DFT results

Task: estimate the ωB97X-D3(BJ) result for gaseous La(OH)(OEt)2⁻ (doublet, anion of: diethoxo(hydroxo)lanthanum).
Answer: La–O interatomic distance (central atom to ligand) 2.227 Å, θ<sub>min</sub>(O–La–O) 107 deg and ∠(O–La–O)_max 110 deg